r2SCAN+rVV10 predicts that an ordered Ge<sub>0.75</sub>Si<sub>0.25</sub>(211) slab (space group #115) (remark: may be polar) has an E<sub>surf</sub> of 1.4 J m⁻².
r²SCAN predicts that a La<sub>3</sub>ZnN(100) slab (space group #221) has an E<sub>surf</sub> of 0.7 J m⁻².
r²SCAN gives a Cd<sub>15</sub>Be<sub>8</sub>TaO<sub>24</sub>(101) slab (space group #1) an E<sub>surf</sub> of 0.7 J m⁻².
r²SCAN predicts that a MnPt<sub>6</sub>Cu(111) slab (space group #225) has an E<sub>surf</sub> of 1.7 J m⁻².
r²SCAN gives a CoRu<sub>3</sub>(10-10) slab (space group #187) an E<sub>surf</sub> of 2.7 J m⁻².
r2SCAN+rVV10 gives a Ca<sub>3</sub>Bi<sub>2</sub>O(110) slab (space group #55) an E<sub>surf</sub> of 0.6 J m⁻².
r2SCAN+rVV10 gives an alpha-As<sub>4</sub>S<sub>4</sub>(11-2) slab an E<sub>surf</sub> of 0.2 J m⁻².
r2SCAN+rVV10 gives a CsLuHgTe<sub>3</sub>(010) slab (space group #63) an E<sub>surf</sub> of 0.3 J m⁻².
r²SCAN predicts that the (310) surface of Ta4NiB (space group P4/mcc) (no spin) has an E<sub>surf</sub> of 3.1 J m⁻².
r2SCAN+rVV10 predicts that the (100) surface of In5Se8 (space group F-43m) has an E<sub>surf</sub> of 0.2 J m⁻².
r²SCAN predicts that the (001) surface of LuY17Ir6O36 (space group P1) has an E<sub>surf</sub> of 1.3 J m⁻².
r²SCAN predicts that a CuNbO<sub>3</sub>(010) slab (space group #12) has an E<sub>surf</sub> of 0.8 J m⁻².
r²SCAN predicts that a Sc<sub>2</sub>MgN(0001) slab (space group #194) has an E<sub>surf</sub> of 1.1 J m⁻².
r²SCAN predicts that the (011) surface of Ca4TiN4 (space group P-1) has an E<sub>surf</sub> of 1.2 J m⁻².
r²SCAN predicts that the (21-1) surface plane of Sc<sub>2</sub>O<sub>2</sub>(SeO<sub>3</sub>) (space group #14) has an E<sub>surf</sub> of 0.8 J m⁻².
r²SCAN gives the (0001) surface of SrCaLa8Si6O26 (space group P3) (remark: may be polar) an E<sub>surf</sub> of 1.7 J m⁻².
r2SCAN+rVV10 gives the (101) surface of CdI2 (space group I-42d) an E<sub>surf</sub> of 0.3 J m⁻².
r2SCAN+rVV10 gives a SnTe<sub>5</sub>(11-1) slab (space group #10) an E<sub>surf</sub> of 0.3 J m⁻².
r²SCAN gives a CaZnSn(10-12) slab (space group #194) an E<sub>surf</sub> of 0.7 J m⁻².
r²SCAN predicts that the (001) surface of AgNiPd2O6 (space group C2/m) (remark: may be polar) has an E<sub>surf</sub> of 0.6 J m⁻².
r2SCAN+rVV10 predicts that a BiSb<sub>3</sub>Te<sub>6</sub>(10-17) slab (space group #160) has an E<sub>surf</sub> of 0.4 J m⁻².
r²SCAN gives a Ho<sub>3</sub>Cu<sub>3</sub>Sb<sub>4</sub>(100) slab (space group #220) (remark: may be polar) an E<sub>surf</sub> of 1.1 J m⁻².
r²SCAN predicts that the (10-14) surface of Mg4Mo2O9 (space group P-3c1) has an E<sub>surf</sub> of 1.1 J m⁻².
r²SCAN predicts that a Ce<sub>2</sub>NiRh<sub>3</sub>(02-21) slab (space group #166) has an E<sub>surf</sub> of 1.4 J m⁻².
r²SCAN gives the (221) surface of SrPd4Te2 (space group P42/mnm) an E<sub>surf</sub> of 0.7 J m⁻².
r2SCAN+rVV10 gives an YNi<sub>2</sub>Ga(0001) slab (space group #194) (spin polarisation off) an E<sub>surf</sub> of 1.6 J m⁻².
r2SCAN+rVV10 predicts that the (102) surface of AgCu2PSe4 (space group I-42m) has an E<sub>surf</sub> of 0.5 J m⁻².
r²SCAN predicts that an orthorhombic La<sub>2</sub>CoO<sub>4</sub>(110) slab has an E<sub>surf</sub> of 1.0 J m⁻².
r²SCAN predicts that the (001) surface of YIn24Al7N32 (space group P1) has an E<sub>surf</sub> of 1.5 J m⁻².
r2SCAN+rVV10 predicts that the (116) surface of chalcopyrite CdGeAs2 (space group I-42d) has an E<sub>surf</sub> of 0.8 J m⁻².
r²SCAN predicts that the (061) surface of YGe2 (space group Cmmm) has an E<sub>surf</sub> of 0.7 J m⁻².
r²SCAN gives an Y<sub>3</sub>InO(221) slab (space group #221) an E<sub>surf</sub> of 1.1 J m⁻².